DFT results

crystal & symmetry & theory & result \\
\hline
tetragonal CuPd$_3$Sn$_4$Sr$_2$ & P-4m2 & DFT-r2SCAN & ρλ product along the least favorable axis 33.1 ×10⁻¹⁶ Ω m² \\
trigonal Cl$_6$InPdRb & P312 & r2SCAN+rVV10 & formation energy relative to the convex hull 49 meV/atom; cohesion energy 3.14 eV/atom; ρ 3.24 g/cm^3 \\
orthorhombic Ce$_2$Ir$_3$Si$_5$ & Ibam & DFT-r2SCAN & bulk modulus B 159 GPa \\
orthorhombic AlPd$_3$Y$_3$ & Cmcm & DFT-r2SCAN & Y 4d projected DOS at the Fermi level (states/eV per Y atom) 0.67; Pd 4d projected DOS at the Fermi level (states/eV per Pd atom) 0.14; Al 3p projected DOS at the Fermi level (states/eV per Al atom) 0.68 \\
hexagonal GdH$_9$Re & P6$_3$/mmc & DFT-r2SCAN & computed energy band gap 0.18 eV \\
Y3Rh4In7 & C2/m & DFT-r2SCAN & nearest-neighbour Rh–In distance 2.64 Å; nearest-neighbour Y–Rh distance 3.06 Å \\
tetragonal AsSe$_4$Sn$_5$ & I4/m & r2SCAN+rVV10 & Drude plasma frequency 3.77 eV; rms electron group velocity at E$_F$ 7.01 ×10⁵ m/s; figure of merit ρ$_{0λ}$ 25.4 ×10⁻¹⁶ Ω m²; minimum plasma frequency 3.59 eV; maximum Drude plasma frequency 4.11 eV; resistivity–mean free path product along the best axis 21.5 ×10⁻¹⁶ Ω m² \\
monoclinic CrO$_6$WZn$_2$ & P2$_1$/c & r2SCAN+U & number of electrons in occupied 3d states per Zn atom 9.9; band center ε_3d − E$_{VBM}$ of occupied Zn states -6.18 eV; number of electrons in occupied 3d states per Cr atom 4.1; band center ε_3d − E$_{VBM}$ of occupied Cr states -3.14 eV; number of electrons in occupied 5d states per W atom 3.3; band center ε_5d − E$_{VBM}$ of occupied W states -5.21 eV \\
Zn6P5 & R-3c & DFT-r2SCAN & Zn 3d projected DOS at the Fermi level (states/eV per Zn atom) 0.033; P 3p projected DOS at the Fermi level (states/eV per P atom) 0.74 \\
tetragonal AgCr$_3$Pd$_{12}$ & P4/mmm & DFT-r2SCAN & number of electrons in occupied 3d states per Cr atom 4.8; mean energy of the filled chromium 3d states measured from the Fermi level -1.85 eV; number of electrons in occupied 4d states per Pd atom 9.3; mean energy of the filled palladium 4d states measured from the Fermi level -2.68 eV; number of electrons in occupied 4d states per Ag atom 9.8; mean energy of the filled silver 4d states measured from the Fermi level -4.28 eV \\
tetragonal Al$_2$Ca$_2$InPd$_5$ & P4/mbm & DFT-r2SCAN & hyperbolic window width 0.00 eV; mean imaginary part of the interband dielectric function from 800 to 2500 nm 46 \\
hexagonal AlNiY & P-62m & DFT-r2SCAN & L* 79; a* coordinate in CIELAB color space -3; CIELAB b* (+ yellow, − blue) 1; C* 3 \\
Y4Co2Pd & Cm & DFT-r2SCAN & number of electrons in occupied 4d states per Y atom 2.0; mean energy of the filled yttrium 4d states measured from the Fermi level -1.71 eV; number of electrons in occupied 3d states per Co atom 7.9; mean energy of the filled cobalt 3d states measured from the Fermi level -1.90 eV; number of electrons in occupied 4d states per Pd atom 9.3; mean energy of the filled palladium 4d states measured from the Fermi level -3.56 eV \\
tetragonal Co$_9$GdSi$_4$ & I4/mcm & DFT-r2SCAN & elastic stiffness constant C$_{11}$ 292 GPa; elastic stiffness constant C$_{12}$ 209 GPa; elastic stiffness constant C$_{13}$ 116 GPa; elastic stiffness constant C$_{33}$ 329 GPa; elastic stiffness constant C$_{44}$ 77.9 GPa; elastic stiffness constant C$_{66}$ 85.3 GPa \\
Sr3CuPtO6 & C2/c & DFT-r2SCAN & effective electron mass at 31° to the a* axis 49 mₑ \\
cubic AlNiSc$_4$ & F-43m & DFT-r2SCAN & magnetic moment 0.12 μ_B/atom \\
monoclinic Ba$_2$BiPd$_6$Zn & C2/m & DFT-r2SCAN & formation energy from the elements -0.53 eV/atom \\
triclinic MnO$_6$SbZn$_2$ & P1 & r2SCAN+U & elastic stiffness constant C$_{45}$ -7.3 GPa; elastic stiffness constant C$_{46}$ 1.5 GPa; elastic stiffness constant C$_{56}$ 1.5 GPa \\
Zr2Co3Ge4 & Cmce & DFT-r2SCAN & number of electrons in occupied 4p states per Ge atom 2.9; mean energy of the filled germanium 4p states measured from the Fermi level -3.91 eV \\
orthorhombic Au$_2$BaSbSe$_4$ & I222 & r2SCAN+rVV10 & number of electrons in occupied 5p states per Sb atom 2.5; number of electrons in occupied 4p states per Se atom 4.7; mean energy of the filled selenium 4p states measured from the Fermi level -3.24 eV \\
triclinic Cl$_8$CrInSn$_2$ & P-1 & r2SCAN+U+rVV10 & electron effective mass along a direction 7° from [10−1] 1.3 mₑ; m$_e$* at 5° from the (010) plane normal 7.9 mₑ; electron effective mass along a direction 10° from [101] 11 mₑ \\
tetragonal DyP$_2$Ru$_2$ & I4/mmm & DFT-r2SCAN & Dy 5d projected DOS at the Fermi level (states/eV per Dy atom) 0.42; Ru 4d projected DOS at the Fermi level (states/eV per Ru atom) 0.46; P 3p projected DOS at the Fermi level (states/eV per P atom) 0.13 \\
Bi4CoS7 & C2/m & DFT-r2SCAN & magnetic moment 0.00 μ_B/atom \\
orthorhombic Cl$_2$Fe$_2$O & Fddd & DFT-HSE06 & largest magnitude of the magnetisation integrated over one Fe-centred atomic sphere 3.36 μB \\